Computed values

HSE06 hybrid DFT run on Rb3Cd2Cl2F5 (space group I4/mmm, No. 139) finished: calculated electronic band gap = 5.2 eV
r2SCAN meta-GGA run on Ru3Rh (space group P-6m2, No. 187) finished: interband ε_2 at 3 eV = 31, interband ε_2 at 5 eV = 7.6